Computed values

Task: estimate the Boltzmann equation in r2SCAN, with Te's mass set to 32 result for aluminate sodalite Ca$_{4}$Al$_{6}$O$_{12}$Te (temperature: 300, mass of: Te, mass: 32.0).
Answer: mean width of the phonons, as a share of their frequency, at 300 K by the Boltzmann equation in r2SCAN, with one element's mass changed 2.90 %, share of the lattice thermal conductivity that is tunnelling between modes at 300 K by the Boltzmann equation in r2SCAN, with one element's mass changed 19.00 %, share of the heat-carrying phonons' scattering that is by four-phonon collisions at 300 K by the Boltzmann equation in r2SCAN, with one element's mass changed 17.0 % and free path beyond which half of the heat is carried at 300 K by the Boltzmann equation in r2SCAN, with one element's mass changed 7.8 nm

Task: estimate the Boltzmann equation in r2SCAN, with Cd's mass set to 24.3 result for Cd$_{3}$MnTe$_{4}$ [I-42m] (temperature: 300, mass of: Cd, mass: 24.3).
Answer: mean width of the phonons, as a share of their frequency, at 300 K by the Boltzmann equation in r2SCAN, with one element's mass changed 1.64 %, share of the lattice thermal conductivity that is tunnelling between modes at 300 K by the Boltzmann equation in r2SCAN, with one element's mass changed 1.76 %, share of the heat-carrying phonons' scattering that is by four-phonon collisions at 300 K by the Boltzmann equation in r2SCAN, with one element's mass changed 26.3 % and free path beyond which half of the heat is carried at 300 K by the Boltzmann equation in r2SCAN, with one element's mass changed 221.2 nm

Task: estimate the Boltzmann equation in r2SCAN, with Bi's mass set to 45 result for Bi$_{2}$MnScO$_{6}$ [C2/c] (temperature: 300, mass of: Bi, mass: 45.0).
Answer: mean width of the phonons, as a share of their frequency, at 300 K by the Boltzmann equation in r2SCAN, with one element's mass changed 3.51 %, share of the lattice thermal conductivity that is tunnelling between modes at 300 K by the Boltzmann equation in r2SCAN, with one element's mass changed 24.02 %, share of the heat-carrying phonons' scattering that is by four-phonon collisions at 300 K by the Boltzmann equation in r2SCAN, with one element's mass changed 14.8 % and free path beyond which half of the heat is carried at 300 K by the Boltzmann equation in r2SCAN, with one element's mass changed 16.3 nm

Q: What does Boltzmann equation in r2SCAN+rVV10, with In's mass set to 27 give for Y$_{3}$InTe$_{2}$ [Immm] (temperature: 300, mass of: In, mass: 27.0)?
A: The mean width of the phonons, as a share of their frequency, at 300 K by the Boltzmann equation in r2SCAN, with one element's mass changed is 0.62 %, the share of the lattice thermal conductivity that is tunnelling between modes at 300 K by the Boltzmann equation in r2SCAN, with one element's mass changed is 1.29 %, the share of the heat-carrying phonons' scattering that is by four-phonon collisions at 300 K by the Boltzmann equation in r2SCAN, with one element's mass changed is 12.5 % and the free path beyond which half of the heat is carried at 300 K by the Boltzmann equation in r2SCAN, with one element's mass changed is 40.4 nm.